We ran PBE0-D3(BJ) on r2SCAN+rVV10 geometries on the reaction Si-O + HCl → Si-Cl + H-O of one molecule with one Si-O bond in fluorosilicate glass (SiOF) with 7% F (modelled as Si36F8O68) (at one 1.6 Å bond picked as typical, with the attacked Si bonded to 3 O and 1 F, and the leaving O to 2 Si at an angle of 136° to the bond) (remark: the glass is a bond-switching model) and found that its calculated E_g (Γ point, unreacted cell without the molecule) is 8.45 eV, its calculated zone-centre energy gap of the cell before the neighbouring molecule reacts is 8.20 eV and its calculated supercell band gap at Γ in the product state is 8.09 eV.

We ran PBE0-D3(BJ) on r2SCAN+rVV10 geometries on the reaction P-O + H2O → P-OH + H-O of one molecule with one P-O bond in amorphous Si28B6P4O75 (BPSG, 3 B : 2 P : 14 Si) (attack on P in one PO4 unit, breaking a representative 1.56 Å bond to the O that bridges 1 P and 1 Si at 151°) (remark: the glass is a bond-switching model; the highest of 2 saddles; the H passes by way of another atom; a higher saddle may lie on the way) and found that its calculated band gap E_g at Γ for the transition structure is 6.95 eV.

When the reaction In-O + H2O → In-OH + H-O of one molecule with one In-O bond in InGaZnO4 glass (one scissile bond of 2.13 Å picked for a low-energy TS, attacked In centre bearing 5 O, departing O bearing 1 Ga and 2 In at 94° and 120° to the scissile bond) is calculated with PBE0-D3(BJ) on r2SCAN+rVV10 geometries (remark: a learned potential made the glass), the calculated E_g (Γ point, unreacted cell without the molecule) is 3.34 eV and the calculated zone-centre energy gap of the cell before the neighbouring molecule reacts is 3.37 eV.

We ran PBE0-D3(BJ) on r2SCAN+rVV10 geometries on the reaction C=C + H2O → C(OH)-CH of one molecule with one C=C bond in hydrogenated amorphous carbon (a-C:H) with 36% H (modelled as C96H54) (at one 1.37 Å bond picked for a low product, with the attacked C bonded to 1 H and 2 C, and the double bond's other C to 3 C at angles of 108° and 127° to the bond) (remark: the glass is a bond-switching model) and found that its calculated E_g (Γ point, unreacted cell without the molecule) is 3.67 eV, its calculated zone-centre energy gap of the cell before the neighbouring molecule reacts is 3.68 eV, its calculated band gap E_g at Γ for the transition structure is 2.40 eV and its calculated supercell band gap at Γ in the product state is 3.62 eV.

We ran r2SCAN+rVV10 on the reaction B-N + H2O → B-OH + H-N of one molecule with one B-N bond in amorphous SiBCN with 8% H (modelled as Si28B24N54C8H10) (at one 1.43 Å bond picked as typical, with the attacked B bonded to 3 N, and the leaving N to 3 B at angles of 111° and 123° to the bond) (remark: the glass is a bond-switching model; this glass's gap and easiest reactions may be those of defects; the attacked bond doesn't fully break) and found that its calculated band gap E_g at Γ for the transition structure is 2.66 eV and its calculated supercell band gap at Γ in the product state is 2.69 eV.

When the reaction Si-C + NH3 → Si-NH2 + H-C of one molecule with one Si-C bond in Si40C44H60 model of a-SiC:H at 42 at% H (one site selected for low TS energy, d(Si–C) = 1.92 Å, attacked Si with 1 H and 3 C neighbors, leaving C with 4 Si, ∠Si–C–Si = 82°, 110°, 130° from the attacked bond) is calculated with r2SCAN+rVV10 (remark: the glass is a bond-switching model; the molecule falls apart with no barrier), the calculated supercell band gap at Γ in the product state is 3.13 eV.

When the reaction Si-N + NH3 → Si-NH2 + H-N of one molecule with one Si-N bond in hydrogenated amorphous silicon carbonitride (SiCN:H) with 39% H (modelled as Si36N22C28H54) (at one 1.72 Å bond picked as typical, with the attacked Si bonded to 2 N and 2 C, and the leaving N to 3 Si at angles of 113° and 121° to the bond) is calculated with PBE0-D3(BJ) on r2SCAN+rVV10 geometries (remark: the glass is a bond-switching model; the attacked bond doesn't fully break; a higher saddle may lie on the way), the calculated band gap E_g at Γ for the transition structure is 5.38 eV.

We ran r2SCAN+rVV10 on the reaction Hf-O + HF → Hf-F + H-O of one molecule with one Hf-O bond in amorphous HfAl2O5 (at one 2.12 Å bond picked as typical, with the attacked Hf bonded to 8 O, and the leaving O to 3 Hf at angles of 90° and 95° to the bond) (remark: a learned potential made the glass) and found that its calculated E_g (Γ point, unreacted cell without the molecule) is 4.47 eV.

We ran r2SCAN+rVV10 on the reaction La-O + H2O → La-OH + H-O of one molecule with one La-O bond in LaAlO3 glass (breaking one 2.22 Å bond picked so that both TS and product lie low in energy, where the target La has 6 bonds to O and the outgoing O has 3 to La, the breaking one meeting the others at 118° and 127°) (remark: a learned potential made the glass) and found that its calculated E_g (Γ point, unreacted cell without the molecule) is 4.14 eV.

We ran PBE0-D3(BJ) on r2SCAN+rVV10 geometries on the reaction Si-N + H2O → Si-OH + H-N of one molecule with one Si-N bond in SiOCN (amorphous, 11 at% H, model formula Si40O40N18C10H14) (one reaction site chosen for a low transition state: 1.73 Å bond, attacked Si with 2 O, 1 N and 1 C nearest neighbors, leaving N 3-fold coordinated by Si at 107° and 135° to the bond) (remark: the glass is a bond-switching model; the attacked bond doesn't fully break) and found that its calculated band gap E_g at Γ for the transition structure is 6.53 eV and its calculated supercell band gap at Γ in the product state is 6.62 eV.

When the reaction Si-O + H2O → Si-OH + H-O of one molecule with one Si-O bond in porous organosilicate glass (SiCOH) with two methyl groups to three Si (modelled as Si27C18O45H54) (at one 1.63 Å bond picked as typical, with the attacked Si bonded to 3 O and 1 C, and the leaving O to 2 Si at an angle of 133° to the bond) is calculated with PBE0-D3(BJ) on r2SCAN+rVV10 geometries (remark: the glass is a bond-switching model), the calculated E_g (Γ point, unreacted cell without the molecule) is 7.82 eV, the calculated zone-centre energy gap of the cell before the neighbouring molecule reacts is 7.88 eV, the calculated band gap E_g at Γ for the transition structure is 7.41 eV and the calculated supercell band gap at Γ in the product state is 7.86 eV.

We ran PBE0-D3(BJ) on r2SCAN+rVV10 geometries on the reaction Hf-O + HCl → Hf-Cl + H-O of one molecule with one Hf-O bond in HfSiO4 glass (one representative bond of length 2.11 Å between the attacked Hf (bound to 6 O) and the departing O (bound to 1 Si and 2 Hf, at 92° and 135° to the bond)) (remark: a learned potential made the glass) and found that its calculated E_g (Γ point, unreacted cell without the molecule) is 6.57 eV and its calculated zone-centre energy gap of the cell before the neighbouring molecule reacts is 6.40 eV.